Cl at an interstitial site in amorphous Ga-Zn oxide (Ga:Zn = 1:2 at. ratio); HISS (remark: a learned potential made the glass; not checked against measurements; a lower hop is often missed; one hop doesn't show how mobile it is); standard deviation over sites of the lowest single-hop barrier (charge -1, Cl moves to another place) 0.46 eV